r2SCAN run on KMgCdInSe2S2 (C2, No. 5) finished: cell volume per atom = 28 A^3/atom